Simulation summary

At the VASP (PBEsol) level, magnesium-doped GaAs (10^19 cm⁻³) codoped with tellurium (10^18.2 cm⁻³) and grown at T = 600 °C with anion share 0.55 shows a log10 of the holes per cm³ of 18.93, a log10 of the solubility per cm³ of 18.37 and a supersaturation of 0.0466 eV.